| compound | space group | system | functional | remark | result |
|---|---|---|---|---|---|
| interstitial H in a stack of orthorhombic Hf0.5Zr0.5O2 between TiN(111) electrodes with 5.6 more O per nm² | - | d = 2.2 Å from the electrode's outermost plane, interface 2, 6.3×10¹³ cm^-2 | LAK | one site in one model; the oxide holds a little charge at the Fermi level; only its sign was checked against measurements | electron barrier shift (positive for an increase in effective work function) 0.10 eV |
| outward hopping of atomic N at the Rh(100) facet | - | 1.7 N/nm², most stable site at 2.15–4.3 Å depth → most stable site at depth ≤ 2.15 Å | BEEF-vdW + harmonic transition-state theory on rescaled rev-vdW-DF2 geometries and vibrations | - | common logarithm of the first-order rate constant (s⁻¹) at 200 °C -0.1; common logarithm of the first-order rate constant (s⁻¹) at 300 °C 2.2; common logarithm of the first-order rate constant (s⁻¹) at 400 °C 3.8 |
| amorphous ternary oxide containing indium and zinc in a mole ratio of 2 to 1 | - | O atom (bonded to 4 In; 1.65 Å from the defect) at an O vacancy (charge +2; the missing O was bonded to 4 In; nearest metals In at 2.0 Å, In at 2.1 Å, In at 2.3 Å, In at 2.6 Å and In at 3.4 Å) | LAK on r2SCAN geometries | such values missed their lab check; a learned potential made the glass | NQCC C_Q for ¹⁷O 2.25 MHz |
| adsorbed Ti(HI)(NH) on N/Ti-terminated TiN(100) | - | - | rev-vdW-DF2 | - | d(N–H) in the adsorbate 1.02 Å |
| amorphous InGaZnO4 capped with amorphous SiO2 (model no. 2) | - | O atom (bonded to 1 Ga at 1.84 Å and 2 In at 2.04 to 2.15 Å; 0.6 Å into the amorphous InGaZnO4 from the interface) in a stack | HSE | one small model of the interface | O IAO charge (ground state) -0.84 e |
| polar o-Hf0.5Zr0.5O2 with 6.25% of the cations replaced by Cr and 1.56% of the O sites left vacant as compensation | - | stress-free, Hf15Zr15Cr2O63 SQS supercell, one configuration | r2SCAN+rVV10 | - | mean static dielectric constant at fixed strain 22.4; low-frequency dielectric constant along [100], the long axis, at constant strain 19.6; b-axis static k value at fixed strain 23.7; static dielectric constant along the polar c axis at fixed strain 23.7 |
| dried amorphous SiO2, with strained, exposed Si and 1.4 free OH per nm² | - | C atom (in C3H9HfO3; bonded to 3 H and O; C-O 1.40 Å; one of 2 alike) of reacted Hf(OMe)4 (split into C3H9HfO3 (on O and Si) and CH3O (on Si)), coverage 0.69 per nm² | r2SCAN+rVV10 | one small patch, and a learned potential made the glass; the surface is metastable, as it has a lower form; other products may be lower | C–H bond length 1.09 Å; perpendicular height above the outermost heavy atom of the adsorbate-free substrate 2.7 Å |
| product complex (PC) for the abstraction TiCl4(g) + SiCl3(g) → TiCl3(g) + SiCl4(g) | - | doublet state | ωB97X-D3(BJ) | - | Ti–Cl distance (bond broken in the reaction) 3.67 Å; Mayer bond order of the Ti–Cl bond broken in the reaction 0.02; d(Si–Cl) for the bond formed by the reaction 2.00 Å; Si-Cl MBO (bond formed on reaction) 1.31 |
| isolated carbon adatom on an unsupported 2H-WSe2 monolayer | - | - | dielectric-dependent range-separated hybrid r2SCAN | - | most stable charge state for E_F at midgap 0.00 e; upper limit of the stable charge-state range 2 e; stable charge state, min. -1 e |
| decomposition of adsorbed CH3CH(CH3)NCCH2 to adsorbed CH3CH(CH3)N and adsorbed CH2C on Al/Ni-terminated NiAl(110) | - | - | optB88-vdW//rev-vdW-DF2 | not checked against measurements | reaction energy with each species adsorbed separately -0.22 eV |
| layer of adsorbed NH3 on Mo/Si-terminated tetragonal MoSi2(110) | - | surface cell area 1.25 nm² | harmonic free energies on rev-vdW-DF2 | not checked against measurements; rough, and ignores reactions | equilibrium surface coverage at 200 °C under 10 Pa of NH3 0.8 per nm²; equilibrium surface coverage at 300 °C under 10 Pa of NH3 0.0 per nm²; equilibrium surface coverage at 400 °C under 10 Pa of NH3 0.0 per nm² |
| zinc-blende GaAs | - | point defect P_{As}, electrically neutral | r²SCAN | - | P self-force constant (same in all directions) 11.7 eV/Å² |
| substitutional zirconium on an tungsten site in a-W2N | - | mean across local environments, one per site | RPBE on r2SCAN geometries | not checked against measurements; a learned potential made the glass | energy of substitution with Zr and W chemical potentials taken from the bulk elements -0.57 eV |
| bare Cu(110) | - | H2 adsorbed, 1.08 nm² cell | RPBE//r2SCAN+rVV10 | not checked against measurements | adsorption energy of the intact molecule, negative when bound 0.19 eV |
| dissociative attachment process e + OsBr4 → Br⁻ + OsBr3 in the gas phase | - | - | ωB97M-V//ωB97X-D3(BJ) | not checked against measurements; a ground state's spin is unsure | thermochemical threshold E_th(0 K) -0.86 eV |
| gas-phase dissociative ionization e⁻ + AlMe2(hfac) → AlMe2 + hfac⁺ (rearranged) + 2 e⁻ | - | hfac: hexafluoroacetylacetonato | ωB97M-V//ωB97X-D3(BJ) | not checked against measurements | thermochemical threshold E_th(0 K) 16.05 eV |
| β-Si3N4 (0001) facet functionalized with NH2 at 6.0/nm² and NH at 6.0/nm² | - | N atom (in C6H18N3Zr; bonded to 2 C and Zr; accepting an H bond from N; one of 3 alike) of the adsorbed product of the step N-H* + Zr(NMe2)4 → N-Zr(NMe2)3* + HNMe2, adsorbed at an areal density of 0.67/nm² | r2SCAN ΔSCF on r2SCAN+rVV10 geometries | not checked against measurements; the product may have lower forms | N 1s CLS (reference: N coordinated to 2 C and 1 Zr in a free Zr(NMe2)4 molecule) -1.64 eV; initial-state N 1s binding-energy shift vs. N bound to 2 C and Zr in Zr(NMe2)4(g) -0.80 eV; final-state (screening) part of the N 1s shift (relative to N bonded to 2 C and Zr in gaseous Zr(NMe2)4) -0.84 eV |
| F-covered bixbyite In2O3(111) with 3.4 F atoms per nm² | - | ligand transfer F* + SiCl4 → Cl* + SiFCl3, which hands Cl to a top In atom (originally bonded to 3 O and 3 F), 1.78 nm² surface cell | transition-state theory on rev-vdW-DF2//r2SCAN+rVV10 | r2SCAN+rVV10 missed its lab check on barriers | log10 of the gas-surface reaction rate per open site in s⁻¹ at 1 Torr and 150 °C, gas phase as the initial state -5.8; log10 of the gas-surface reaction rate per open site in s⁻¹ at 1 Torr and 250 °C, gas phase as the initial state -4.5; log10 of the gas-surface reaction rate per open site in s⁻¹ at 1 Torr and 350 °C, gas phase as the initial state -3.6; log10 of the rate constant (s⁻¹) from the adsorbed state at 150 °C 1.5; log10 of the rate constant (s⁻¹) from the adsorbed state at 250 °C 3.4; log10 of the rate constant (s⁻¹) from the adsorbed state at 350 °C 4.7 |
| intermediate in the aqueous cleavage of the Ga-N bond of Ga(OH)2(H2O)-NHGa(OH)2(H2O) (a cluster model of GaN) by acetic acid | - | 3 further explicit waters, etchant at 1 mol/L, a path on which the metal first binds the new group; at this point: with the bond whole and a new group other than water on the metal | ωB97M-V/SMD//B3LYP-D4 | - | Ga-N WBO (bond to leaving group) 0.55; partial charge on the central Ga from IAO population analysis 1.31 e; IAO charge q(N) of the leaving atom -0.95 e |
| gas-phase dissociative electron attachment e⁻ + NbO(OMe)2 → NbO(OMe) + OCH3⁻ | - | - | r2SCAN-D4//ωB97X-D3(BJ) | not checked against measurements | thermochemical threshold E_th(0 K) 3.33 eV |
| one Mn atom on free-standing monolayer 1T-ZrS2 with one S vacancy in the upper face | - | where it lands from below | r2SCAN+rVV10 | - | Bader charge of Mn 0.59 e; d_min(Mn–S) 2.24 Å; d_min(Mn–Zr) 2.87 Å |
| vacuum-separated ZrO2 (011) slab containing 8 cation layers and constructed from the monoclinic structure (space group P21/c) | - | uncapped, biaxial strain: +3% | r2SCAN+rVV10 | not checked against measurements; the k-mesh can miss a band edge | ionization energy averaged over both surfaces 6.29 eV; electron affinity E_vac − E_C (avg. of both sides) 2.20 eV; calculated VBM–CBM gap (counting any surface states) 4.1 eV |
| amorphous ternary oxide containing indium and zinc in a mole ratio of 5 to 1 | - | In atom (bonded to 5 O; 3.48 Å from the defect) at interstitial H (charge +1; as a hydroxyl; nearest metals In at 2.6 Å, In at 2.7 Å, In at 2.7 Å, In at 2.8 Å and In at 3.0 Å) | LAK on r2SCAN geometries | such values missed their lab check, which had only other elements; a learned potential made the glass | ¹¹⁵In quadrupole coupling C_Q (eQV_zz/h) 133 MHz |
| H loss from cyclo[CH2CH2CH2CH2CH]* to the surface, giving cyclo[CH2CH2CH2CHCH]* + H*, on Ru(10-11) | - | - | RPBE//rev-vdW-DF2 | - | activation barrier relative to the adsorbed reactant 0.11 eV |
| YF3(010) | - | reaction Y* + 3 F* + CH4(g) → Y vacancy + YF2(CH3)(g) + HF(g) at a top Y atom (originally bonded to 8 F), 1.66 nm² surface cell | r2SCAN+rVV10 | this method missed its lab check on which materials etch | energy of the overall reaction per atom removed 9.30 eV |
| reaction HfCl4(OH2)(g) + e⁻ → HfCl4(g) + H2O⁺(g) + 2e⁻ | - | - | ωB97M-V//ωB97X-D3(BJ) | not checked against measurements | thermochemical threshold E_th(0 K) 13.13 eV |
| amorphous form of Ga2O3 | - | H atom (neighbours Ga at 1.56 Å (which has 2 O); nearest O at 2.41 and 2.59 Å) at an O vacancy holding one H (charge 0; as H on metal; the missing O was bonded to 3 Ga; nearest metals Ga at 1.1 Å, Ga at 1.8 Å, Ga at 3.0 Å, Ga at 3.5 Å and Ga at 3.7 Å) | r²SCAN | a learned potential made the glass; this form is never the stable one in HSE06 | spin-up minus spin-down s-electron count in the atomic PAW sphere 0.081 electrons |
| sinoite (Si2N2O) | - | point defect Ti_{Si}, in the q = 0 charge state | r²SCAN | - | O Bader charge (one atom, 3.3 Å from the defect center) -1.64 e; N Bader charge (one atom, 3.6 Å from the defect center) -2.31 e; N Bader charge (one atom, 5.0 Å from the defect center) -2.31 e |
| the reaction CH3C(CH)N* → CH3CN* + CH* on Ni(111) | - | - | rev-vdW-DF2 | - | breaking C–C bond length in the transition state 1.97 Å; transition-state imaginary-mode wavenumber with immobile slab atoms, sign dropped 416 cm-1; net Bader charge of the adsorbate at the transition state -0.82 e; ΔE_ZPE‡ for the forward reaction -0.08 eV |
| Pt3Nb5O | P63/mcm, hexagonal | r²SCAN geometry | LAK + Boltzmann transport with a constant mean free path | not checked against measurements | three-axis-averaged transverse orbital Δρ/ρ(0) at Bℓ = 100 T nm (ℓ the mean free path) 5.2 %; three-axis-averaged transverse orbital Δρ/ρ(0) at Bℓ = 1000 T nm (ℓ the mean free path) 100 %; ordinary (orbital) longitudinal magnetoresistance averaged over three axes at a field–mean-free-path product of 100 T nm 2.4 %; ordinary (orbital) longitudinal magnetoresistance averaged over three axes at a field–mean-free-path product of 1000 T nm 33 % |
| bare AlN (10-10) substrate | - | Si atom (bonded to 3 C and Cl) of intact adsorbed SiMe3Cl, adsorbed at an areal density of 1.08/nm² | r2SCAN ΔSCF on r2SCAN+rVV10 geometries | its lab check passed, but had no case like this; at best metastable, as a reacted form is lower | binding energy E_b of the silicon 2p3/2 level with respect to the vacuum level of the surface without adsorbates (calibrated to one measured line) 106.87 eV |
| the gas-phase reaction PH2(iBu) → PH + isobutane | - | - | CCSD(T)//PBE0-D3(BJ) | not checked against measurements; the products need a change of spin | ΔH‡_298K for a single step 254.5 kJ/mol |